compound, theory, remark, rate per path of hopping in the easiest direction (25 °C) [s⁻¹], rate per path of hopping in the easiest direction (100 °C) [s⁻¹], rate per path of hopping in the easiest direction (250 °C) [s⁻¹], rate per path of hopping in the easiest direction (400 °C) [s⁻¹]
"Cu/Pt(111) (single Cu adatom, 0.25 ML S)", transition-state theory on RPBE with r2SCAN+rVV10's prefactor, not checked against measurements; the added element's arrangement is assumed, 2.3e+08, 1.5e+09, 1.3e+10, 4.2e+10